Calculated properties

Zr3Ga4O12 [C2/m]
functional: HSE06
formation energy: -2.7 eV/atom

Ga2Ni7O10(101) surface [P1]
functional: r2SCAN+U
remark: may be polar
surface energy: 1.5 J/m2

AlKTe2 [R3]
functional: r2SCAN+rVV10
formation energy: -0.8 eV/atom

AlNiBO4(011) surface [Pnma]
functional: r2SCAN+U
surface energy: 1.6 J/m2

InZr4C3 [P6_3/mmc]
functional: r2SCAN
mean surface energy of the equilibrium shape: 1.94 J/m²
share of the equilibrium shape on its main form of face: 37 %
flatness of the equilibrium shape: 1.01
elongation of the equilibrium shape: 1
sphericity of the equilibrium shape: 0.90
formation energy of a 5 nm particle: -0.683 eV per atom

Bi4AgTe3 [R-3m]
functional: r2SCAN+D4
density: 8.54 g/cm³
states at Fermi level: 0.33 per eV per atom

Ni3ZnN [Pm-3m]
functional: PBEsol
density: 8.31 g/cm³
energy above competing phases: -1 meV/atom
states at Fermi level: 0.53 per eV per atom

LiAsTeO6 [R3]
functional: r2SCAN+rVV10
density: 4.96 g/cm³
cohesive energy: 4.11 eV/atom

Pt8Hf [I4/mmm]
functional: r2SCAN
formation energy: -0.6 eV/atom

NaHoCd2O4 [Cmmm]
functional: r2SCAN
binding energy of a hydrogen-like donor: 15.0 meV
orbital radius of a hydrogen-like donor: 30.7 Å
static permittivity that screens a point charge: 15.6

ZrGa2Se4 [P6_3/mmc]
functional: HSE06
volume: 28 Å³/atom

CdMg2F6 [Pbcn]
functional: r2SCAN+rVV10
density: 4.37 g/cm³
energy above competing phases: 22 meV/atom
cohesive energy: 4.54 eV/atom